compound  theory  remark  result
bilayer with BiITe on top of BiOI  r2SCAN+rVV10  -  E_bind 11.1 meV/Å²; d_int 3.74 Å; potential step due to the interface dipole 0.0459 eV
bilayer with WSi2N4 on top of GaS  r2SCAN+rVV10  -  E_bind 16.7 meV/Å²; d_int 3.35 Å; potential step due to the interface dipole -0.0840 eV
bilayer with PtSSe on top of WSe2  r2SCAN+rVV10  -  E_bind 16.1 meV/Å²; d_int 3.56 Å; potential step due to the interface dipole 0.0674 eV
bilayer with WSi2N4 on top of HfSe3  r2SCAN+rVV10  -  E_bind 18.5 meV/Å²; d_int 3.42 Å; potential step due to the interface dipole -0.0858 eV
bilayer with BiOCl on top of PtSeS  r2SCAN+rVV10  -  E_bind 12.5 meV/Å²; d_int 3.31 Å; potential step due to the interface dipole -0.146 eV
bilayer with Mo0.25W0.75Se2 on top of MoSe2  r2SCAN+rVV10  -  E_bind 17.3 meV/Å²; d_int 3.55 Å; potential step due to the interface dipole 0.00329 eV
bilayer with CH on top of ZrNBr  r2SCAN+rVV10  unreliable, as it has next to no gap  E_bind 13.5 meV/Å²; d_int 2.83 Å
SnSe2 on HgI2  r2SCAN+rVV10  -  E_bind 9.38 meV/Å²; d_int 3.62 Å; potential step due to the interface dipole 0.0170 eV